{"formula": "amorphous HfO2 with 6.7 OH per nm², then modified (added HF: 1.7 per nm²)", "case": "recoil ejection of HfF(OH) from the surface, kick along the outward normal to the group HfF(OH) as a whole, which has 4 Hf-O bonds to the surface and whose Hf lies 2.06 Å below the highest atom, 1.19 nm² cell at 0 K, one trajectory after a recoil of 10.69 eV, the departing fragment being the kicked atoms with any ligands that hung on them, less any that have broken away", "xc": "r2SCAN molecular dynamics", "remark": "may be off, as the trajectory didn't conserve energy well; a learned potential made the glass", "kinetic energy of the departing fragment along the normal (at 17.8 fs) [eV]": 8.69, "kinetic energy of the departing fragment along the normal (at 37.3 fs) [eV]": 5.38, "kinetic energy of the departing fragment along the normal (at 64.3 fs) [eV]": 2.23, "kinetic energy of the departing fragment along the normal (at 106.3 fs) [eV]": 1.36, "kinetic energy of the departing fragment along the normal (at 155.8 fs) [eV]": 0.97, "kinetic energy of the departing fragment along the normal (at 210.41 fs) [eV]": 0.97}